DFT results

cubic RuReNb$_2$ in Fm$\bar{3}$m by r²SCAN => volumetric mass density 12.27 g/cc, E$_{coh}$ per atom 6.97 eV atom⁻¹, N(E$_F$) 0.74 per eV per atom
monoclinic SnZnNa$_2$O$_4$ in P2/m by r²SCAN => volumetric mass density 5.35 g/cc, E$_{compound}$ − E$_{competing}$ phases 32 meV atom⁻¹, E$_{coh}$ per atom 4.10 eV atom⁻¹
orthorhombic Mg$_2$NF in Pmma by r²SCAN => volumetric mass density 2.77 g/cc, E$_{compound}$ − E$_{competing}$ phases 107 meV atom⁻¹, E$_{coh}$ per atom 4.19 eV atom⁻¹; vs experimental value: Mg2NF (tetragonal, I41/amd): density 3.07 g/cm³ (X-ray density, powder X-ray diffraction)
tetragonal TiLaCsO$_4$ in P4/nmm by r²SCAN => volumetric mass density 5.51 g/cc, E$_{compound}$ − E$_{competing}$ phases 62 meV atom⁻¹, E$_{coh}$ per atom 6.11 eV atom⁻¹
orthorhombic CsH in Cmcm by r2SCAN+rVV10 => volumetric mass density 3.95 g/cc, E$_{compound}$ − E$_{competing}$ phases 16 meV atom⁻¹, E$_{coh}$ per atom 1.84 eV atom⁻¹; vs experimental value: CsH (Fm-3m): density 3.4 g/cm³ (298 K), cohesive energy 82 kcal/mol (atomization energy per formula unit)
orthorhombic CaSbIO$_7$ in Imma by r2SCAN+rVV10 => volumetric mass density 4.83 g/cc, E$_{compound}$ − E$_{competing}$ phases 92 meV atom⁻¹, E$_{coh}$ per atom 4.04 eV atom⁻¹
triclinic Re$_2$BiCsO$_9$ in P$\bar{1}$ by r²SCAN => volumetric mass density 5.76 g/cc, E$_{compound}$ − E$_{competing}$ phases 20 meV atom⁻¹, E$_{coh}$ per atom 5.14 eV atom⁻¹
hexagonal ZnTeO$_3$ in P6$_3$ by r²SCAN => volumetric mass density 5.42 g/cc, E$_{compound}$ − E$_{competing}$ phases 57 meV atom⁻¹, E$_{coh}$ per atom 3.72 eV atom⁻¹; vs experimental value: ZnTeO3 (Pbca): density 5.31 g/cm³ (experimental, not X-ray density)
cubic Ga$_2$In$_6$PtO$_8$ in Fm$\bar{3}$m by r2SCAN+rVV10 => volumetric mass density 7.65 g/cc, E$_{compound}$ − E$_{competing}$ phases -36 meV atom⁻¹, E$_{coh}$ per atom 4.70 eV atom⁻¹
orthorhombic MgS$_2$C$_2$N$_2$ in Pnnm by r²SCAN => volumetric mass density 1.91 g/cc, E$_{coh}$ per atom 4.87 eV atom⁻¹
Th2Pd in I4/mcm by r²SCAN => volumetric mass density 11.86 g/cc, E$_{compound}$ − E$_{competing}$ phases 1 meV atom⁻¹, E$_{coh}$ per atom 5.84 eV atom⁻¹, N(E$_F$) 0.97 per eV per atom
orthorhombic IrScLu in Pnma by r²SCAN => volumetric mass density 10.85 g/cc, E$_{compound}$ − E$_{competing}$ phases -13 meV atom⁻¹, E$_{coh}$ per atom 6.03 eV atom⁻¹, N(E$_F$) 0.95 per eV per atom
tetragonal PbSrS$_2$ in P4/mmm by vdW-DF-cx => volumetric mass density 5.65 g/cc, E$_{compound}$ − E$_{competing}$ phases -13 meV atom⁻¹
triclinic Al$_{14}$Ca$_{12}$O$_{33}$ in P1 by r²SCAN => volumetric mass density 2.68 g/cc, E$_{compound}$ − E$_{competing}$ phases 15 meV atom⁻¹, E$_{coh}$ per atom 6.16 eV atom⁻¹; vs experimental value: Al14Ca12O33 (I-43d): density 2.69 g/cm³
TlSe-type InTlTe$_2$ by r2SCAN+rVV10 => volumetric mass density 7.27 g/cc, E$_{compound}$ − E$_{competing}$ phases -83 meV atom⁻¹, E$_{coh}$ per atom 2.98 eV atom⁻¹
tetragonal Ni$_2$SrAs$_2$ in I4/mmm by r²SCAN => volumetric mass density 6.46 g/cc, E$_{compound}$ − E$_{competing}$ phases -10 meV atom⁻¹, E$_{coh}$ per atom 4.10 eV atom⁻¹, N(E$_F$) 0.63 per eV per atom
GaAlN2H4 in P3m1 by r2SCAN+D4 => volumetric mass density 2.70 g/cc
trigonal YCa$_2$OF$_5$ in P3m1 by r²SCAN => volumetric mass density 3.90 g/cc, E$_{compound}$ − E$_{competing}$ phases 25 meV atom⁻¹, E$_{coh}$ per atom 5.93 eV atom⁻¹
monoclinic Zr$_3$ScS$_6$ in C2/m by r²SCAN => volumetric mass density 4.11 g/cc, E$_{compound}$ − E$_{competing}$ phases 13 meV atom⁻¹, E$_{coh}$ per atom 5.82 eV atom⁻¹, N(E$_F$) 0.54 per eV per atom
CsBaAs in P63/mmc by r2SCAN+rVV10 => volumetric mass density 5.35 g/cc, E$_{coh}$ per atom 3.01 eV atom⁻¹
orthorhombic Al$_2$Ga$_2$Li in Cmmm by r²SCAN => volumetric mass density 4.16 g/cc, E$_{coh}$ per atom 2.99 eV atom⁻¹, N(E$_F$) 0.336 per eV per atom
rhombohedral AsH$_3$ in R3m by r²SCAN => volumetric mass density 1.70 g/cc, E$_{compound}$ − E$_{competing}$ phases 91 meV atom⁻¹, E$_{coh}$ per atom 2.38 eV atom⁻¹; vs experimental value: AsH3 (phase not stated): density 1.96 g/cm³ (103 K)
tetragonal NaIF$_4$ in I4/mcm by r²SCAN => volumetric mass density 3.99 g/cc, E$_{compound}$ − E$_{competing}$ phases 36 meV atom⁻¹, E$_{coh}$ per atom 2.93 eV atom⁻¹
Ba2TeI2 in R-3m by r2SCAN+rVV10 => volumetric mass density 4.56 g/cc, E$_{compound}$ − E$_{competing}$ phases 65 meV atom⁻¹, E$_{coh}$ per atom 4.01 eV atom⁻¹